Calculated properties

According to DFT-r2SCAN, As substituting for In in delafossite AgInO2 [R-3m] (1 in 7) has a ΔE_sub of 2.72 eV. At the r²SCAN+rVV10 level, Br_O in layered NbLiO2 (1-in-16 replacement) shows a ΔE_sub of 6.48 eV. According to SevenNet-l3i5+D3(BJ) (machine-learned potential), Cu_Cd in ordered Mg0.75Cd0.25Se [P-43m] (1-in-8 replacement) has a ΔE_sub of 1.30 eV. At the DFT-r2SCAN level, As_N (next to 4 Ga) in ordered Ga0.8Al0.2N [Imm2] (1-in-25 replacement) shows a ΔE_sub of 3.20 eV. At the DFT-r2SCAN level, W_Ti in ordered TiIn0.5Ga0.5 [P4/mmm] (1-in-16 replacement) shows a ΔE_sub of 1.49 eV. According to DFT-r2SCAN, Re_Mn in Al2MnV [P4/mmm] (1-in-8 replacement) (remark: doubtful: it includes the strain energy of another functional's geometry) has a ΔE_sub of 0.25 eV. According to optB88-vdW, Ba_Ca (site 2 of 3) in ordered Sr0.25Ca0.75HfO3 [Pm] (1-in-6 replacement) (remark: doubtful: it includes the strain energy of another functional's geometry) has a ΔE_sub of 0.61 eV. At the DFT-r2SCAN level, F_O in GeCu2O4 [C2/c] (1-in-16 replacement) shows a ΔE_sub of -0.38 eV. At the PET-OMAD-S (machine-learned potential) level, Na_In (site 1 of 2) in InSb-IV [Cmcm] (1-in-12 replacement) shows a ΔE_sub of -0.16 eV. According to DFT-PBEsol, Y_La in ordered Mg0.5Zn0.5La [P4/mmm] (1-in-16 replacement) has a ΔE_sub of -0.01 eV. At the MS2 level, Ta_Ti in fcc Ti (1-in-27 replacement) (remark: doubtful: it includes the strain energy of another functional's geometry) shows a ΔE_sub of 0.23 eV. At the DFT-r2SCAN level, Se substituting for Te in PdTe [R-3m] (1 in 14) (remark: doubtful: it includes the strain energy of another functional's geometry) shows a ΔE_sub of 0.15 eV.